DFT results

## Si-O hydrolysis step in acidic wet etching of low-k OSG (modeled by the Si(CH3)(OH)2-OSiH3 cluster) with aqueous H3O⁺, 4 further explicit waters, etchant at 1 mol/L, associative path
ωB97M-V/C-PCM//B3LYP-D4 results
remark: this method missed its lab check; the change with temperature is unreliable; probably too high, as the hydronium must stay beside the bond
base-10 logarithm of the per-bond Eyring rate in s⁻¹ at 80 °C and an etchant concentration of 1 mol L⁻¹: -1.1
base-10 logarithm of the per-bond Eyring rate in s⁻¹ at 160 °C and an etchant concentration of 1 mol L⁻¹: -0.4

## otherwise clean Ge(001)-2×1, strained by +1.5% in its plane, reaction SiH3* → SiH2* + H* (decomposition of an adsorbed fragment; the group's H moves to a surface Ge atom that is three or more bonds from its site, and its Si atom bonds to a surface Ge atom that is two bonds from its site) at the two atoms of one dimer (Ge-SiH3 and Ge-H), 2.64 nm² cell
rev-vdW-DF2//r²SCAN+rVV10 results
remark: r2SCAN+rVV10 missed its lab check on barriers; a lower path may exist; other bonds change too; the products lie above the transition state; the saddle covers only part of the step
forward activation energy: 1.26 eV

## Si dangling bond (backed by three O) near the interface of SiO2 on Si(001) under 1.5% biaxial compression, 3.6 Å into the amorphous SiO2 from interface 2, total charge 0, reaction: Si• + H2 → Si-H + H
r²SCAN+rVV10 results
remark: one path at one site in one model; the same calculation in HSE06 missed its lab check
initial-state energy on the reaction path, measured from the bare neutral dangling bond and isolated H2: -0.10 eV
apparent reaction barrier measured from the isolated neutral dangling bond and gaseous H2: 0.36 eV
energy of the final state with respect to the neutral dangling bond plus free H2: 0.27 eV
asymptotic reaction energy (separated reactants to separated products): 0.41 eV

## monoclinic hafnium oxide, nitrogen incorporated on the oxygen sublattice neighboring nitrogen incorporated on the oxygen sublattice, on the O site with 4 Hf neighbours at a mean 2.20 Å and the O site with 4 Hf neighbours at a mean 2.20 Å, net spin 0 μB at charge 0 and 1 μB at charge -1, in a metastable form at charge 0
HISS results
remark: one charge is never the lowest (negative U); a lower electronic state was found; the carrier changes its orbital on the way; from an extrapolated curve; such barriers missed their lab check, and real ones can be far lower
classical barrier for electron capture at charge state 0 (configuration-coordinate diagram): 0.02 eV

## amorphous phase of In-Ga-Zn-O with 1:1:2 cation stoichiometry, O atom (bonded to 2 Ga and 1 Zn; 2.85 Å from the defect) (the lower in shift of 2 such) at interstitial H (charge -1; as a hydroxyl; nearest metals Zn at 2.5 Å, Ga at 2.5 Å, Zn at 2.6 Å, Ga at 2.7 Å and Zn at 2.8 Å)
r2SCAN results
remark: not checked against measurements; a learned potential made the glass; metals trap two of the electrons, and in HSE06 such forms are almost never as stable as charge +1; includes a lasting rearrangement of the glass; without the cell's charged background, about 0.2 eV higher per unit of positive charge; with the core hole its sign may differ
initial-state ΔBE(O 1s) vs. the O mean in the defect-free film: -0.18 eV
initial-state ΔBE(O 1s) vs. the same atom without the defect: -0.44 eV

## a Si dangling bond (backed by three O) near the interface of SiO2 on Si0.75Ge0.25(001) strained to Si, 3.6 Å into the amorphous SiO2 from interface 2, total charge 0, reaction: Si-H + NH3 → Si-NH2 + H2
RPBE results
remark: one path at one site in one model; the reactants have a lower arrangement; not checked against measurements
reactant-state energy measured from the neutral passivated site and a gas-phase NH3 molecule at infinite separation: 0.67 eV

## gas-phase protolysis Ru(CH3)Cp(CO)2 + HBr → RuCpBr(CO)2 + CH4
ωB97X-D3(BJ) results
length of the newly formed Ru–Br bond in the first product: 2.50 Å
Mayer bond order of the first product's new ruthenium–bromine bond: 0.89
net atomic charge of Ru in the first product by Hirshfeld partitioning: 0.31 e
H-C distance (new bond, second product): 1.10 Å
Mayer bond order of the new H-C bond in the second product: 1.00

## amorphous In-Ga-Zn oxide (In:Ga:Zn = 10:1:1), O atom (bonded to 3 In at 2.02 to 2.11 Å), defect-free, quenched sample 6
HSE06 on r²SCAN geometries results
remark: such values missed their lab check; a learned potential made the glass
¹⁷O QCC (C_Q): 4.31 MHz